Calculated properties

We ran r2SCAN on YScRh2 (space group P4/mmm, No. 123) and found that its ratio of absorption cross-section to particle volume for a small sphere suspended in water at wavelengths of 400 to 700 nm is 23 μm²/μm³ and its ratio of absorption cross-section to particle volume for a small sphere suspended in water at wavelengths of 700 to 1350 nm is 6.1 μm²/μm³. We ran r2SCAN on BaAg (space group Pnma, No. 62) and found that its ratio of absorption cross-section to particle volume for a small sphere suspended in water at wavelengths of 400 to 700 nm is 37 μm²/μm³ and its ratio of absorption cross-section to particle volume for a small sphere suspended in water at wavelengths of 700 to 1350 nm is 7.6 μm²/μm³. When V2CoNi (space group P4/mmm) is calculated with r2SCAN, the ratio of absorption cross-section to particle volume for a small sphere suspended in water at wavelengths of 400 to 700 nm is 9.9 μm²/μm³ and the ratio of absorption cross-section to particle volume for a small sphere suspended in water at wavelengths of 700 to 1350 nm is 3.6 μm²/μm³. We ran r2SCAN on Y3Pd7P4 (space group C2/m, No. 12) and found that its ratio of absorption cross-section to particle volume for a small sphere suspended in water at wavelengths of 400 to 700 nm is 14 μm²/μm³ and its ratio of absorption cross-section to particle volume for a small sphere suspended in water at wavelengths of 700 to 1350 nm is 6.8 μm²/μm³. We ran r2SCAN on YCo2B2C (space group I4/mmm, No. 139) and found that its ratio of absorption cross-section to particle volume for a small sphere suspended in water at wavelengths of 400 to 700 nm is 17 μm²/μm³ and its ratio of absorption cross-section to particle volume for a small sphere suspended in water at wavelengths of 700 to 1350 nm is 4.7 μm²/μm³. We ran r2SCAN on Zr6Pt7Ga16 (space group Fm-3m, No. 225) and found that its ratio of absorption cross-section to particle volume for a small sphere suspended in water at wavelengths of 400 to 700 nm is 11 μm²/μm³ and its ratio of absorption cross-section to particle volume for a small sphere suspended in water at wavelengths of 700 to 1350 nm is 4.6 μm²/μm³. We ran r2SCAN on Ni2Cu3Zn2 (space group P-1, No. 2) and found that its ratio of absorption cross-section to particle volume for a small sphere suspended in water at wavelengths of 400 to 700 nm is 20 μm²/μm³ and its ratio of absorption cross-section to particle volume for a small sphere suspended in water at wavelengths of 700 to 1350 nm is 4.9 μm²/μm³. When Mg2CuZn2 (space group Cmc21) is calculated with r2SCAN, the ratio of absorption cross-section to particle volume for a small sphere suspended in water at wavelengths of 400 to 700 nm is 9.5 μm²/μm³ and the ratio of absorption cross-section to particle volume for a small sphere suspended in water at wavelengths of 700 to 1350 nm is 2.2 μm²/μm³. When Hf6SnSb2 (space group P-62m) is calculated with r2SCAN, the ratio of absorption cross-section to particle volume for a small sphere suspended in water at wavelengths of 400 to 700 nm is 18 μm²/μm³ and the ratio of absorption cross-section to particle volume for a small sphere suspended in water at wavelengths of 700 to 1350 nm is 3.3 μm²/μm³. When CuAlAsO (space group P4/nmm, No. 129) is calculated with r2SCAN, the ratio of absorption cross-section to particle volume for a small sphere suspended in water at wavelengths of 400 to 700 nm is 17 μm²/μm³ and the ratio of absorption cross-section to particle volume for a small sphere suspended in water at wavelengths of 700 to 1350 nm is 6.0 μm²/μm³. We ran r2SCAN on Pd9PtBi2 (space group P4/mmm, No. 123) and found that its ratio of absorption cross-section to particle volume for a small sphere suspended in water at wavelengths of 400 to 700 nm is 13 μm²/μm³ and its ratio of absorption cross-section to particle volume for a small sphere suspended in water at wavelengths of 700 to 1350 nm is 3.5 μm²/μm³. When TmCoGe2 (space group Cmcm, No. 63) is calculated with r2SCAN, the ratio of absorption cross-section to particle volume for a small sphere suspended in water at wavelengths of 400 to 700 nm is 15 μm²/μm³ and the ratio of absorption cross-section to particle volume for a small sphere suspended in water at wavelengths of 700 to 1350 nm is 8.1 μm²/μm³. When Sr2CaRh2 (space group Immm, No. 71) is calculated with r2SCAN, the ratio of absorption cross-section to particle volume for a small sphere suspended in water at wavelengths of 400 to 700 nm is 18 μm²/μm³ and the ratio of absorption cross-section to particle volume for a small sphere suspended in water at wavelengths of 700 to 1350 nm is 8.0 μm²/μm³. When BaAu6Al (space group P4/mmm) is calculated with r2SCAN, the ratio of absorption cross-section to particle volume for a small sphere suspended in water at wavelengths of 400 to 700 nm is 32 μm²/μm³ and the ratio of absorption cross-section to particle volume for a small sphere suspended in water at wavelengths of 700 to 1350 nm is 3.9 μm²/μm³. When TiSnSe2 (space group R-3m, No. 166) is calculated with r2SCAN, the ratio of absorption cross-section to particle volume for a small sphere suspended in water at wavelengths of 400 to 700 nm is 23 μm²/μm³ and the ratio of absorption cross-section to particle volume for a small sphere suspended in water at wavelengths of 700 to 1350 nm is 7.2 μm²/μm³. We ran r2SCAN on MgAg6Zn8 (space group R-3, No. 148) and found that its ratio of absorption cross-section to particle volume for a small sphere suspended in water at wavelengths of 400 to 700 nm is 12 μm²/μm³ and its ratio of absorption cross-section to particle volume for a small sphere suspended in water at wavelengths of 700 to 1350 nm is 2.0 μm²/μm³.